Computed values

| Formula | Space group | Case | Functional | Remark | Result |
|---|---|---|---|---|---|
| RbMgP | P4/nmm | - | DFT (PBEsol) | - | bulk modulus B_0 28 GPa |
| MnNbCo4 | F-43m | - | revTPSS | doubtful: it includes the strain energy of another functional's geometry | E_form -0.11 eV atom⁻¹ |
| Y3NbO7 | No. 63 | biaxially strained by +2.4% in the (001) plane | PET-OMAD-S (machine-learned potential) | - | strain energy 12.20 meV/atom; mean in-plane stress (negative in compression) 6.120 GPa |
| CoAg2Cu | No. 123 | same cell size and shape as CoPt2Cu | rSCAN | - | net magnetic moment μ 0.46 Bohr magnetons per atom |
| Zr4CdC2As | P-6m2 | - | r2SCAN meta-GGA | - | DOS near E_F (about ±0.2 eV) 0.528 states/eV per atom |
| Ag2Au | P-3m1 | - | DFT-LDA | - | calculated electronic band gap 0.00 eV |
| SbSiSe | No. 129 | - | mBEEF | - | DOS near E_F (about ±0.2 eV) 0.574 states/eV per atom |
| CsSrBi | No. 129 | external pressure of 1 GPa | mBJ | - | median of the optical transition energies 3.753 eV |